First-principles data

r2SCAN+rVV10 run on Be+Si co-substituted rocksalt GaN (cation-site fractions: 8.33% Be, 8.33% Si), stress-free, one quasi-random Ga40Be4Si4N48 cell finished: effective coordination number of N = 5.2, average length of bonds to N = 2.034 Å
r2SCAN+rVV10 run on AlN:Mg,Si (8.33 and 8.33 cat%, respectively), layered hexagonal structure with the layers fixed flat, clamped to the wurtzite phase's (0001) plane at +2% biaxial strain, one quasi-random Al40Mg4Si4N48 cell finished: effective coordination number of N = 3.9, average length of bonds to N = 1.869 Å
r2SCAN+rVV10 run on t-Hf0.5Zr0.5O2 (P42/nmc) with 3.12% N on the anion sites and 1.56% compensating O vacancies (per O site), clamped to the polar phase's (111) plane at 0% biaxial strain, in its own lowest orientation, one quasi-random Hf16Zr16O61N2 cell finished: effective coordination number of N = 3.9, average length of bonds to N = 2.162 Å
r2SCAN+rVV10 run on ZB AlN containing 4.17% gallium and 4.17% lutetium (cation basis), stress-free, one quasi-random Al44Ga2Lu2N48 cell finished: effective coordination number of N = 3.9, average length of bonds to N = 1.901 Å